Simulation summary

crystal & space group & case & functional & remark & calculated energy gap [eV] \\
\hline
HfTiBi & Pnma & (010) surface, 7.6 Å film & r²SCAN+SOC & - & 0.00 \\
BaSiF$_{6}$ & Fm$\bar{3}$m & (110)-oriented surface, 15.1-Å-thick slab & HSE06 & - & 6.95 \\
intermetallic Ni$_{2}$CuAl & Pmmm & (110)-oriented surface, 4.1-Å-thick slab & optPBE-vdW & - & 0.00 \\
NaTiIrSn & F-43m & - & r²SCANh & - & 1.66 \\
Zr$_{2}$Co$_{3}$Si$_{4}$ (zirconium cobalt silicide) & Cmce & (110)-oriented surface, 9.6-Å-thick slab & HSE12 & - & 0.00 \\
LaNaRb$_{2}$F$_{6}$ & I4/m & (100) slab, 9.5-Å-thick slab & HSE06 & - & 6.43 \\
MgAlGaO$_{4}$ (magnesium aluminum gallium oxide) & Cm & - & evGW0@r²SCAN & - & 6.28 \\
Li2PtBr6 & P-31m & - & r²SCAN+D3(BJ) & - & 1.85 \\
Ca$_{2}$BiAs (calcium bismuth arsenide) & P4/mmm & (110)-oriented surface, 12.5-Å-thick slab & HSE06 & - & 0.00 \\
Ag4CoIr3Te8 & R-3m & - & evGW0@r²SCAN & doubtful: the step to a band edge, which was taken from another method's bands, may not hold here & 1.02 \\
Ga2SSeTe & Cm & (010) surface, 5.8 Å film & HISS & - & 2.92 \\
TiWO$_{3}$ (titanium tungsten oxide) & C2/m & (100)-oriented surface, 5.2-Å-thick slab & SCAN+rVV10 & - & 0.00 \\